lithium fluoride (LiF) (space group Fm-3m) was studied in HSE06, where its calculated bandgap equals 11.48 eV. As measured, it has a band gap of 14.2 eV.
Within RS-DDH, Hg3HfTi2N6 (space group C2/m) is found to have a calculated bandgap of 0.80 eV.
Within LDA, MgHf2Ti (space group P4/mmm) is found to have a calculated bandgap of 0.00 eV.
Within r²SCAN, CuAl2-type Ta2Ni (+1.5% biaxial strain in the (001) plane) is found to have a calculated bandgap of 0.00 eV. Experiment gives unstrained Ta2Ni (C16, I4/mcm) a band gap of 0 eV (a metal, no gap).